Crystal; Space group; Method; Result
orthorhombic Sc-Rh-Al compound Sc6Rh5Al; Immm; DFT-r2SCAN; "lightness (L*) 69; CIELAB a* 8; color parameter b* 10; colour coordinate C* (CIELAB) 13"
monoclinic Sr2PbMnO6 (strontium lead manganese oxide); P21/c; r2SCAN+U shifted to the HSE06 gap; "refractive index along c* at a wavelength of 589 nm 2.82; RI at 589 nm (along a) 2.85; b-axis refractive index at 589 nm 2.85"